Relaxed structures from a DFT study of a Ge vacancy near the interface of HfO2 on Ge(001)

They can include metastable forms and reference structures, such as a clean host or a free molecule. Learned potentials proposed many of the starting structures, and made any amorphous part.

A periodic cell (Ge175H8Hf74O172), relaxed in HSE06:
429
Lattice="11.3521 11.3521 0 -11.3521 11.3521 0 -0.0988 -0.4446 27.7928" pbc="T T T"
Ge -0.249 8.805 0.441
Ge 0.316 2.329 0.489
Ge -5.4 7.942 0.495
Ge 5.826 7.946 0.52
Ge 0.407 13.825 0.535
Ge -0.253 20.095 0.484
Ge -3.13 5.502 0.555
Ge 8.784 11.248 0.643
Ge 2.682 11.404 0.634
Ge -3.252 16.87 0.596
Ge 3.263 4.954 0.665
Ge -8.701 11.308 0.672
Ge -2.556 11.295 0.717
Ge -6.262 14.569 0.682
Ge 5.162 14.602 0.698
Ge 3.365 16.358 0.689
Ge -1.477 7.022 1.68
Ge 7.084 9.768 1.717
Ge -1.551 18.365 1.709
Ge -4.225 9.771 1.763
Ge 1.43 4.015 1.931
Ge 4.171 6.872 1.944
Ge -7.156 12.689 1.945
Ge 4.234 12.734 1.945
Ge 1.302 9.916 1.99
Ge 1.513 15.461 1.98
Ge 4.301 18.243 1.974
Ge 1.302 21.191 2.042
Ge -1.302 1.349 2.083
Ge -1.234 12.742 2.093
Ge -4.457 15.435 2.093
Ge 6.966 15.49 2.09
Ge -0.027 5.59 3.165
Ge -5.666 11.215 3.214
Ge 5.688 11.221 3.207
Ge -0.055 16.955 3.169
Ge -2.808 8.395 3.279
Ge 2.773 8.41 3.278
Ge 2.821 19.725 3.287
Ge -2.891 19.757 3.274
Ge -2.847 14.097 3.364
Ge 8.51 14.102 3.377
Ge -5.645 5.612 3.54
Ge 5.599 5.599 3.489
Ge -8.577 14.005 3.459
Ge 2.824 14.037 3.471
Ge 0 22.601 3.538
Ge 0.035 11.264 3.556
Ge -1.404 4.228 4.731
Ge 1.371 6.967 4.687
Ge -7.084 9.816 4.684
Ge 4.243 9.845 4.679
Ge -4.255 12.601 4.701
Ge 7.09 12.618 4.702
Ge -1.44 15.586 4.715
Ge 1.377 18.31 4.671
Ge 4.185 4.13 4.827
Ge 7.043 7.056 4.797
Ge -1.443 9.783 4.802
Ge 9.856 9.795 4.774
Ge 4.242 15.501 4.827
Ge -4.16 7.046 4.854
Ge -9.932 12.658 4.933
Ge 1.442 12.687 4.927
Ge -5.67 14.047 6.13
Ge 5.717 14.078 6.149
Ge 2.784 16.932 6.146
Ge -0.026 19.727 6.117
Ge -0.025 2.809 6.225
Ge 2.789 5.61 6.182
Ge -5.668 8.448 6.174
Ge 0.038 8.396 6.191
Ge 5.599 8.46 6.201
Ge -8.467 11.194 6.204
Ge -2.856 11.241 6.166
Ge 2.902 11.248 6.223
Ge 8.468 11.247 6.17
Ge -0.036 14.165 6.188
Ge -2.86 16.982 6.165
Ge -2.695 5.635 6.29
Ge -7.136 7.005 7.533
Ge -4.296 15.524 7.537
Ge 1.39 21.137 7.542
Ge -1.464 1.341 7.57
Ge -4.224 4.176 7.556
Ge 4.093 7.106 7.638
Ge -4.228 9.834 7.598
Ge 1.498 9.783 7.599
Ge 7.05 9.875 7.595
Ge -7.035 12.628 7.588
Ge -1.46 12.705 7.561
Ge 4.318 12.703 7.606
Ge 1.396 15.566 7.607
Ge -1.437 18.379 7.594
Ge 1.436 4.208 7.653
Ge -1.182 6.993 7.807
Ge -0.028 -0.116 8.934
Ge -5.702 5.586 8.934
Ge 5.583 5.607 8.905
Ge 0.018 11.268 8.903
Ge -2.814 2.805 9.004
Ge -2.776 8.441 9.018
Ge 8.501 8.477 8.995
Ge -5.633 11.225 9.022
Ge 5.69 11.289 9.044
Ge -8.476 14.071 8.951
Ge 2.852 14.136 8.971
Ge -2.852 14.152 8.975
Ge -0.023 16.977 9.011
Ge 2.786 19.734 8.972
Ge 2.525 8.265 9.255
Ge 0.358 5.615 9.396
Ge 1.385 1.32 10.3
Ge -4.273 7.015 10.317
Ge 7.022 7.029 10.287
Ge -7.132 9.803 10.33
Ge 4.15 9.831 10.272
Ge 1.405 12.698 10.314
Ge 4.187 4.22 10.391
Ge -1.38 9.914 10.422
Ge -4.255 12.728 10.382
Ge 7.138 12.727 10.417
Ge -1.417 15.55 10.404
Ge 4.236 15.573 10.421
Ge -1.348 4.179 10.453
Ge 9.935 9.883 10.456
Ge 1.355 18.394 10.459
Ge 2.427 5.617 11.555
Ge -2.831 5.675 11.743
Ge -5.744 8.362 11.727
Ge 5.568 8.425 11.672
Ge -8.555 11.248 11.67
Ge 2.82 11.309 11.719
Ge -2.876 17.039 11.7
Ge -0.006 2.639 11.819
Ge -5.717 14.116 11.8
Ge 0.036 14.09 11.766
Ge 5.683 14.125 11.789
Ge -2.776 11.388 11.871
Ge 8.578 11.373 11.881
Ge 2.737 16.944 11.854
Ge -0.012 19.834 11.944
Ge -0.06 8.621 12.062
Ge 4.015 7.043 13.037
Ge 6.98 9.942 13.011
Ge -4.378 9.958 12.996
Ge -4.107 4.106 13.11
Ge -7.228 12.685 13.094
Ge 4.171 12.759 13.142
Ge -4.167 15.5 13.086
Ge 1.305 4.151 13.21
Ge -7.172 6.979 13.232
Ge -1.489 7.033 13.345
Ge -9.87 9.961 13.271
Ge 1.479 10.04 13.34
Ge -1.367 12.818 13.327
Ge 1.313 15.538 13.287
Ge -1.497 18.373 13.281
Ge -1.32 1.342 13.437
Ge 5.747 5.695 14.242
Ge -5.498 5.615 14.34
Ge 8.129 8.372 14.432
Ge -5.901 11.18 14.435
Ge 5.507 11.228 14.434
Ge -0.535 5.1 14.486
Ge -3.325 8.427 14.534
Ge -2.33 14.727 14.548
Ge -0.58 16.487 14.494
Ge 2.647 2.585 14.579
Ge -2.273 3.326 14.553
O 6.717 7.219 14.643
Ge -8.211 8.749 14.59
Ge 3.217 8.83 14.6
O -4.624 7.174 14.688
Ge 2.654 13.965 14.659
Ge 0.226 11.648 14.828
Ge -10.987 11.504 14.865
O -6.996 9.982 15.242
O 4.391 10.077 15.226
O 1.576 1.399 15.529
H -5.081 11.867 15.535
H 6.331 11.906 15.537
O 1.5 12.788 15.473
O -7.567 14.501 15.719
H -0.083 5.381 15.915
H -0.12 16.743 15.913
O -5.551 16.617 15.963
O -5.53 5.242 16.071
O 3.546 14.181 16.134
O -2.738 3.116 16.235
O 2.722 8.425 16.178
O 8.057 8.796 16.16
O -3.799 8.951 16.155
O -2.758 14.385 16.213
O 2.503 19.758 16.154
O 3.07 5.725 16.287
O -0.505 11.063 16.265
O 3.008 16.921 16.342
O -0.319 22.114 16.255
O -2.931 6.055 16.685
O -2.845 17.26 16.668
Hf 6.68 7.09 16.802
Hf -4.819 7.175 16.885
O -0.046 19.211 17.017
O 5.176 8.187 17.174
Hf 4.039 4.4 17.333
O -6.531 7.973 17.312
O 2.13 10.676 17.405
O -7.107 12.019 17.377
Hf 1.885 18.202 17.405
Hf -3.819 4.279 17.496
Hf 2.102 6.99 17.515
O 0.436 8.1 17.458
O -9.245 10.598 17.52
O 8.139 11.915 17.478
O 4.368 11.986 17.516
O -5.579 14.4 17.456
O 5.802 14.45 17.54
Hf -3.861 15.53 17.479
O -1.666 8.911 17.572
Hf -7.302 9.793 17.559
O -3.274 11.904 17.585
Hf 3.988 15.709 17.558
Hf 2.485 12.652 17.674
Hf 4.088 9.774 17.754
O 2.25 3.273 17.855
O 0.305 5.737 17.89
O -5.334 10.364 17.88
Hf -8.995 12.579 17.855
O 0.319 16.941 17.894
Hf -1.419 6.957 18.012
Hf 8.063 9.867 17.997
Hf 0.181 10.03 17.956
O 6.195 10.416 18.021
Hf -5.21 12.492 18.014
Hf 0.336 20.989 17.953
Hf -3.304 9.89 18.108
Hf 6.282 12.558 18.089
O 2.187 14.648 18.144
Hf -1.44 17.976 18.225
O -5.418 17.01 18.322
O -5.389 5.643 18.438
Hf -1.585 1.461 18.495
O 7.791 7.745 18.492
O 0.458 1.18 18.629
O -3.749 7.803 18.555
O 9.92 10.666 18.611
O 0.429 12.393 18.578
Hf -1.689 12.872 18.622
O -0.896 3.433 18.832
O 2.874 5.532 18.832
O 2.874 8.339 18.815
O 8 14.037 18.919
O -0.913 14.757 18.905
O 2.87 17.013 18.879
O 1.926 19.662 18.856
O -2.825 5.296 19.01
O -3.398 14.108 18.954
O -2.984 16.607 18.977
Hf 0.943 4.238 19.064
O -1.532 10.818 19.132
Hf 0.862 15.579 19.319
O -1.038 19.666 19.259
O -7.382 9.876 19.606
O 1.02 10.107 19.831
O 4.303 10.114 19.797
O 2.88 12.477 19.766
O -1.135 7.166 19.94
O -5.689 12.252 19.909
O -8.561 12.44 19.857
O -7.111 15.03 19.948
O 4.251 15.033 19.909
Hf -4.504 17.839 19.925
Hf -4.465 6.487 19.974
O 5.938 12.324 20.024
O 0.638 21.612 20.018
O 7.964 10.084 20.076
O -3.823 10.275 20.082
O -0.992 17.145 20.172
Hf -2.327 3.857 20.408
O -1.379 1.429 20.53
Hf -2.276 15.344 20.477
O -5.381 8.168 20.607
O 6.083 8.195 20.604
Hf 9.898 9.705 20.636
Hf 1.034 12.08 20.596
O 1.172 2.986 20.684
Hf -8.966 9.075 20.735
Hf 2.698 9.141 20.716
O -1.638 12.947 20.663
Hf 0.951 0.94 20.819
Hf 3.405 5.383 20.805
O 1.245 5.554 20.832
Hf -5.731 10.247 20.78
O 1.103 14.107 20.843
Hf 3.454 16.747 20.837
Hf 4.431 13.352 20.926
Hf 6.068 10.293 20.954
Hf -6.953 13.406 20.997
O 1.334 16.661 21.024
Hf -2.177 10.746 21.16
O -3.565 5.245 21.288
O 3.386 7.313 21.346
O -3.483 16.815 21.328
O 3.297 18.681 21.34
O 5.38 5.753 21.404
O -0.899 4.629 21.547
O -5.979 5.791 21.491
Hf -0.338 6.812 21.674
O -1.973 19.541 21.889
O -1.979 8.989 21.972
O 2.047 10.861 21.998
O -0.905 15.335 22.04
Hf -0.461 17.875 21.997
O 0.718 19.597 21.997
O 0.912 8.363 22.064
O -7.299 9.527 22.093
O -9.507 10.81 22.092
O -3.351 14.469 22.114
O -3.108 2.957 22.157
O 4.19 9.51 22.196
O 10.593 10.844 22.237
O -0.412 11.333 22.166
Hf -6.262 7.718 22.422
Hf 5.14 7.716 22.42
O 7.867 11.446 22.396
O -6.098 11.709 22.361
O 5.315 11.7 22.428
O -8.315 13.106 22.428
Hf 0.811 3.989 22.459
O 2.847 4.447 22.517
Hf 9.36 12.644 22.506
O 3.17 13.171 22.526
O 5.413 14.419 22.494
O -3.195 11.748 22.552
O -6.144 14.526 22.615
Hf 1.104 15.174 22.629
O 3.124 15.765 22.585
O 0.197 1.938 22.812
Hf -4.557 4.449 22.831
O 6.688 9.211 22.834
O -4.739 9.33 22.768
Hf -4.642 15.885 22.75
Hf -1.74 13.395 22.891
O -1.844 6.696 23.051
O -4.546 6.735 23.336
Hf 0.553 9.893 23.316
O 6.697 6.663 23.395
Hf 3.556 11.24 23.387
Hf -7.919 11.253 23.42
Hf 0.531 21.07 23.444
O 0.282 13.496 23.548
O 0.716 17.028 23.518
O -1.837 17.677 23.515
O 0.413 5.752 23.586
Hf -3.004 8.325 23.595
Hf 8.335 8.126 23.718
Hf -4.735 11.178 23.919
Hf 6.656 11.173 24.035
Hf -7.747 14.581 23.973
Hf 3.93 14.557 23.971
O 4.55 7.489 24.347
O -8.97 9.67 24.281
O 2.344 9.807 24.3
O -6.686 7.472 24.388
O -1.029 9.113 24.413
O -1.16 3.514 24.534
O 1.591 3.656 24.511
O -1.999 14.757 24.519
O -1.071 20.3 24.46
O -3.491 4.463 24.605
O 9.597 12.396 24.568
O 5.274 16.033 24.607
Hf -1.634 5.553 24.688
O -6.516 10.485 24.734
O -2.01 12.352 24.71
O 1.961 15.03 24.688
O -4.177 15.949 24.746
O 4.894 10.447 24.783
O -8.667 12.743 24.804
Hf 0.576 1.832 24.875
O 4.58 4.739 24.885
O 8.012 9.913 24.909
O -3.405 9.952 24.923
O 3.144 12.747 24.946
O 7.019 12.991 24.858
O -11.052 11.123 24.99
O -4.668 12.914 24.99
O 0.305 11.232 25.094
Hf -2.152 16.702 25.216
Hf 5.928 6.248 25.314
Hf -5.106 6.377 25.285
O -3.093 7.01 25.336
Hf 1.148 13.067 25.312
Hf 1.443 5.693 25.447
Hf 1.402 16.998 25.476
O -3.351 18.368 25.517
Hf -2.731 2.646 25.564
Hf -7.726 8.793 25.614
Hf 3.597 8.844 25.593
Hf -1.595 10.619 25.609
Hf 9.762 10.594 25.618
O 2.182 18.767 25.736
O 2.177 7.454 25.765
Hf -3.094 13.655 25.824
O -0.343 5.849 26.165
O -0.413 17.005 26.161
O -0.399 2.203 26.664
O -6.03 7.823 26.654
O 5.154 7.783 26.687
O -0.173 13.819 26.701
O 2.45 4.763 26.907
H 0.368 8.025 26.938
O 2.654 16.245 26.906
O 8.59 11.763 26.964
O -2.829 15.438 27.016
H 0.387 19.242 27.014
O -2.752 3.9 27.143
O -2.817 11.899 27.076
H -5.863 13.743 27.07
H 5.531 13.79 27.075
O -8.048 9.839 27.291
O 3.302 9.916 27.266
O -4.543 6.075 27.564
O -1.467 9.736 27.597
O 9.927 9.659 27.596
O 1.553 12.229 27.614
O -9.934 12.034 27.739
O -4.719 17.385 27.661

A periodic cell (Ge175H8Hf74O172, charge -1, net moment 1 μB), relaxed in HSE06:
429
Lattice="11.3521 11.3521 0 -11.3521 11.3521 0 -0.0988 -0.4446 27.7928" pbc="T T T"
Ge -0.281 8.832 0.419
Ge -0.272 20.183 0.424
Ge 0.419 2.471 0.496
Ge -3.161 5.548 0.519
Ge -5.462 7.978 0.491
Ge 5.9 7.978 0.488
Ge 0.418 13.829 0.498
Ge -3.152 16.899 0.514
Ge -8.643 11.407 0.6
Ge 2.708 11.414 0.599
Ge 3.34 5.034 0.676
Ge -2.595 11.36 0.656
Ge 8.765 11.356 0.655
Ge -6.211 14.614 0.667
Ge 5.133 14.625 0.676
Ge 3.335 16.397 0.692
Ge -1.506 7.053 1.665
Ge -4.252 9.812 1.716
Ge 7.107 9.815 1.718
Ge -1.503 18.407 1.673
Ge 1.316 9.921 1.942
Ge -7.117 12.738 1.934
Ge 4.23 12.748 1.941
Ge 1.509 4.099 1.965
Ge 4.258 6.921 1.952
Ge -1.238 12.765 2.047
Ge -4.372 15.479 2.032
Ge 1.507 15.455 1.979
Ge 6.972 15.484 2.045
Ge 4.266 18.273 1.979
Ge 1.319 21.273 1.957
Ge -1.236 1.41 2.051
Ge -0.034 5.626 3.149
Ge -2.848 8.429 3.244
Ge 2.793 8.427 3.247
Ge -5.662 11.236 3.212
Ge 5.693 11.245 3.206
Ge -0.04 16.976 3.166
Ge -2.826 2.765 3.349
Ge -2.826 14.116 3.349
Ge -2.846 19.785 3.253
Ge 2.798 19.781 3.268
Ge -5.662 5.615 3.497
Ge -11.324 11.273 3.511
Ge 0.029 11.275 3.498
Ge -8.533 14.029 3.458
Ge 2.82 14.04 3.477
Ge -5.671 16.964 3.461
Ge -1.411 4.244 4.704
Ge 1.385 6.987 4.655
Ge -7.093 9.85 4.69
Ge -1.462 9.812 4.747
Ge 4.249 9.856 4.663
Ge -4.241 12.622 4.695
Ge 7.109 12.629 4.697
Ge -1.426 15.592 4.72
Ge 1.381 18.341 4.671
Ge -4.205 7.063 4.807
Ge 7.105 7.069 4.778
Ge -7.1 15.495 4.788
Ge 4.251 15.502 4.827
Ge -1.465 21.17 4.77
Ge -9.915 12.677 4.913
Ge 1.429 12.671 4.913
Ge 2.81 5.58 6.109
Ge -0.011 8.399 6.117
Ge -5.652 14.058 6.138
Ge 2.796 16.948 6.147
Ge -0.015 19.741 6.141
Ge -0.028 2.81 6.186
Ge -2.766 5.636 6.215
Ge -5.679 8.459 6.176
Ge 5.637 8.465 6.154
Ge -8.465 11.229 6.225
Ge -2.856 11.246 6.162
Ge 2.888 11.224 6.214
Ge 8.482 11.257 6.177
Ge -0.034 14.149 6.199
Ge 5.716 14.064 6.16
Ge -2.841 16.984 6.182
Ge 4.151 7.056 7.538
Ge -1.453 1.357 7.577
Ge -4.225 4.168 7.56
Ge 1.406 4.232 7.586
Ge -7.131 7.015 7.56
Ge -9.946 9.8 7.57
Ge -4.234 9.848 7.613
Ge 1.433 9.763 7.555
Ge 7.057 9.864 7.594
Ge -7.043 12.678 7.617
Ge -1.453 12.678 7.589
Ge 4.301 12.671 7.61
Ge -4.281 15.52 7.559
Ge 1.41 15.556 7.606
Ge -1.419 18.372 7.618
Ge -1.285 6.991 7.673
Ge 5.578 5.599 8.917
Ge -0.004 11.201 8.948
Ge -0.019 -0.103 8.958
Ge -2.784 2.83 9.027
Ge 2.841 2.784 8.963
Ge -5.693 5.58 8.953
Ge -8.553 8.396 9.017
Ge -2.761 8.443 9.015
Ge 8.502 8.466 9.01
Ge -5.645 11.25 9.039
Ge -2.852 14.134 9
Ge 2.846 14.11 8.988
Ge -0.007 16.952 9.035
Ge 2.535 8.155 9.068
Ge 5.643 11.221 9.055
Ge 0.369 5.81 9.166
Ge 1.402 1.336 10.327
Ge -4.246 7.006 10.327
Ge 7.022 7.011 10.305
Ge 4.086 9.72 10.32
Ge 1.4 12.648 10.327
Ge -1.244 4.276 10.398
Ge 4.092 4.327 10.436
Ge -7.118 9.824 10.389
Ge -4.241 12.706 10.427
Ge 7.117 12.706 10.404
Ge -1.399 15.512 10.435
Ge 4.239 15.552 10.434
Ge -1.268 9.748 10.512
Ge 9.94 9.873 10.467
Ge 1.365 18.375 10.488
Ge -2.759 5.68 11.742
Ge 5.564 8.374 11.727
Ge -8.568 11.263 11.746
Ge -2.862 17.022 11.717
Ge 0.035 2.695 11.826
Ge 2.407 5.806 11.773
Ge -5.7 8.368 11.752
Ge 2.775 11.229 11.756
Ge 0.03 14.016 11.811
Ge 5.675 14.096 11.811
Ge -5.753 14.156 11.784
Ge 0.271 8.221 11.946
Ge -2.722 11.316 11.866
Ge 8.562 11.362 11.871
Ge 2.752 16.919 11.886
Ge -0.018 19.811 11.968
Ge 6.998 9.906 13.026
Ge -4.055 4.084 13.072
Ge -4.285 9.899 13.062
Ge -7.205 12.72 13.147
Ge 4.141 12.703 13.147
Ge -4.133 15.451 13.087
Ge -7.138 6.974 13.237
Ge 4.087 6.992 13.177
Ge 1.315 4.174 13.305
Ge -9.892 9.921 13.333
Ge 1.314 15.486 13.297
Ge -1.503 18.353 13.324
Ge -1.328 1.339 13.396
Ge -1.396 7.01 13.358
Ge 1.431 9.916 13.352
Ge -1.33 12.692 13.408
Ge -5.414 5.635 14.283
Ge 5.821 5.646 14.276
Ge -5.847 11.172 14.409
Ge 5.495 11.178 14.429
Ge -3.138 8.358 14.549
Ge 8.122 8.357 14.511
Ge -0.578 16.441 14.502
Ge -2.278 3.273 14.578
Ge -0.578 5.054 14.552
Ge -8.173 8.732 14.62
Ge 3.176 8.77 14.63
Ge -2.301 14.649 14.556
Ge 2.605 2.539 14.679
O -4.551 7.206 14.692
O 6.703 7.213 14.679
Ge 2.606 13.884 14.685
Ge 0.248 0.082 14.9
Ge 0.246 11.444 14.931
O -6.985 10.013 15.199
O 4.4 10.001 15.248
O 1.461 1.336 15.51
H -5.042 11.831 15.546
H 6.331 11.842 15.54
O 1.468 12.694 15.537
H -0.139 16.691 15.933
O -5.466 5.183 15.991
H -0.135 5.275 15.986
O -5.553 16.551 15.987
O -7.855 14.18 16.13
O 3.513 14.196 16.121
O -8.751 8.444 16.224
O 2.607 8.45 16.235
O 7.947 8.799 16.222
O -2.737 14.374 16.243
O -2.729 3.002 16.268
O -3.358 8.807 16.253
O 10.884 10.772 16.328
O 2.973 5.612 16.361
O -0.475 10.794 16.362
O 3.003 16.975 16.367
O -2.887 5.931 16.681
O -2.923 17.278 16.662
Hf -4.772 7.106 16.841
Hf 6.549 7.101 16.836
O 0.022 7.896 17.01
O 0.021 19.239 16.991
O -6.376 8.087 17.148
O 4.942 8.05 17.228
O -7.04 11.885 17.33
O 4.307 11.893 17.343
Hf 1.821 6.898 17.424
Hf 1.815 18.241 17.419
Hf -3.891 4.171 17.457
Hf 3.953 4.388 17.544
Hf -7.341 9.808 17.536
O -9.284 10.641 17.517
O 2.067 10.641 17.531
O -3.273 11.837 17.514
O 8.07 11.835 17.503
O -5.601 14.365 17.497
O 5.751 14.372 17.514
Hf -3.896 15.521 17.462
Hf 4.008 9.799 17.552
Hf 3.955 15.732 17.556
Hf 2.405 12.648 17.721
Hf -8.947 12.652 17.705
O 0.247 5.636 17.932
O 0.24 16.974 17.906
Hf 0.24 9.692 18.049
Hf -5.156 12.446 17.961
Hf 6.191 12.447 17.965
Hf 0.236 21.04 18.028
O 2.183 3.317 18.117
Hf 8.151 9.802 18.148
O 2.183 14.668 18.116
Hf -1.535 6.692 18.178
Hf -3.192 9.805 18.167
O -5.263 10.283 18.204
O 6.085 10.281 18.191
Hf -1.542 18.04 18.16
O -5.541 5.622 18.344
O 5.828 5.598 18.343
Hf -1.643 1.531 18.532
O -3.781 7.705 18.525
O 7.567 7.701 18.509
Hf -1.634 12.88 18.548
O 0.473 1.202 18.569
O 0.475 12.552 18.589
O -1.522 19.951 18.747
O -1.515 8.601 18.78
O 2.788 5.664 18.894
O 1.85 8.315 18.898
O -1.514 10.877 18.903
O 9.836 10.876 18.875
O 2.772 17.009 18.899
O 1.841 19.66 18.887
O -0.92 3.465 18.968
O -3.061 5.245 18.963
O -3.338 14.063 18.959
O 8.013 14.057 18.965
O -0.917 14.815 18.969
O -3.048 16.601 18.956
Hf 0.881 4.254 19.29
Hf 0.882 15.614 19.29
O -7.421 9.862 19.551
O 3.936 9.877 19.57
O -8.487 12.47 19.745
O 2.865 12.474 19.761
Hf -4.599 6.434 19.92
O -5.626 12.323 19.855
O 5.73 12.318 19.861
O -7.123 15.111 19.871
O 4.23 15.11 19.877
Hf -4.595 17.789 19.914
O 0.619 10.217 20.05
O 0.608 21.562 20.035
O -3.633 10.177 20.141
O 7.722 10.174 20.123
O -1.143 6.128 20.182
O -1.132 17.49 20.164
Hf -2.311 4.028 20.461
O -5.402 8.16 20.52
O 5.951 8.159 20.517
Hf -2.306 15.384 20.46
Hf 0.982 0.844 20.643
O -1.309 1.371 20.609
Hf -5.641 10.237 20.554
Hf 5.719 10.238 20.567
O -1.31 12.735 20.624
Hf -8.949 9.096 20.735
Hf 2.408 9.101 20.746
Hf 0.985 12.203 20.665
O 1.229 2.864 20.829
Hf 3.384 5.434 20.847
O 1.231 14.227 20.829
Hf -6.943 13.44 20.894
Hf 4.413 13.437 20.902
Hf 3.384 16.784 20.852
O 1.228 5.434 21.008
Hf -1.827 10.428 21.006
Hf 9.527 10.435 20.988
O 1.228 16.792 21.012
O -3.531 5.436 21.324
O 3.333 7.355 21.341
O -3.529 16.792 21.318
O 3.333 18.708 21.334
O -6.004 5.784 21.469
O 5.35 5.783 21.463
O -0.915 3.911 21.915
Hf -0.382 6.749 21.934
O -1.821 8.596 21.913
O -0.914 15.283 21.915
Hf -0.38 18.1 21.925
O -1.819 19.955 21.9
O -3.304 3.028 22.048
O -7.181 9.554 22.019
O 4.173 9.555 22.031
O -9.34 10.837 21.98
O 2.013 10.84 21.997
O -3.302 14.386 22.045
O 0.887 8.325 22.127
O 0.887 19.676 22.12
O -5.929 11.67 22.218
O 5.421 11.677 22.223
O 10.912 11.236 22.349
Hf -6.198 7.764 22.399
Hf 5.153 7.764 22.397
O -0.441 11.231 22.359
O -2.992 11.517 22.383
O 8.358 11.516 22.369
O 3.03 4.386 22.527
O -8.143 13.099 22.475
O 3.208 13.102 22.48
O -6.019 14.495 22.498
O 5.33 14.5 22.506
O 3.028 15.746 22.537
Hf 1.004 3.896 22.622
Hf 1.003 15.254 22.624
Hf -1.689 1.867 22.748
O -4.605 9.216 22.744
O 6.747 9.227 22.728
Hf -4.592 4.505 22.762
Hf -1.693 13.223 22.754
Hf -4.596 15.86 22.756
Hf -7.711 11.227 23.285
Hf 3.644 11.23 23.296
O -1.821 17.806 23.345
O 0.34 2.072 23.407
O -1.82 6.447 23.357
O -4.597 6.7 23.37
O 6.759 6.709 23.361
Hf 0.605 9.881 23.444
O 0.343 13.425 23.401
Hf 0.601 21.235 23.434
O 0.639 5.728 23.516
O 0.634 17.082 23.52
Hf 8.381 8.214 23.636
Hf -2.973 8.208 23.651
Hf -4.566 11.153 23.743
Hf 6.791 11.159 23.743
Hf -7.502 14.564 23.969
Hf 3.847 14.566 23.976
O -6.751 7.499 24.331
O 4.605 7.501 24.33
O -8.915 9.865 24.289
O 2.442 9.863 24.299
O -1.826 3.408 24.428
O -1.015 9.068 24.435
O -1.825 14.76 24.423
O -1.017 20.423 24.425
O -6.36 10.437 24.618
O 4.999 10.44 24.622
O -2.02 12.341 24.632
O 9.316 12.336 24.623
O 1.868 3.7 24.664
O -3.984 4.567 24.718
O 1.865 15.055 24.673
O -3.978 15.928 24.71
O 4.88 4.735 24.767
O -4.599 12.961 24.763
O 6.743 12.964 24.766
O 4.869 16.085 24.79
O -3.368 9.9 24.89
O 7.984 9.898 24.884
O -8.247 12.759 24.911
O 3.1 12.761 24.916
Hf -1.999 5.386 25.063
O -11.048 11.208 25.125
O 0.308 11.207 25.132
Hf -1.996 16.743 25.052
Hf 1.131 1.725 25.238
Hf 1.127 13.079 25.239
Hf -5.279 6.308 25.286
Hf 6.083 6.313 25.279
Hf 1.445 5.729 25.445
Hf 1.44 17.084 25.449
O -3.231 18.369 25.448
O -3.235 7.012 25.459
Hf -7.685 8.871 25.558
Hf 3.674 8.87 25.564
Hf -1.622 10.63 25.589
Hf 9.729 10.63 25.585
O 2.188 7.521 25.69
Hf -3.07 13.77 25.655
Hf 8.275 13.771 25.652
O 2.178 18.879 25.679
O -0.362 5.74 26.146
O -0.367 17.099 26.147
O -0.16 2.453 26.665
O -6.124 7.812 26.655
O 5.243 7.819 26.652
O -0.16 13.814 26.667
O -2.732 4.128 26.946
O 2.573 4.957 26.93
H 0.295 8.024 26.9
O -2.725 15.484 26.937
O 2.566 16.333 26.95
H 0.314 19.376 26.91
O -2.835 11.935 26.996
O 8.521 11.93 26.994
H -5.846 13.773 27.044
H 5.501 13.791 27.053
O -7.979 9.941 27.238
O 3.384 9.951 27.24
O -4.644 6.075 27.619
O -1.493 9.767 27.583
O 9.869 9.763 27.582
O -9.779 12.228 27.601
O 1.575 12.238 27.6
O -4.632 17.43 27.615
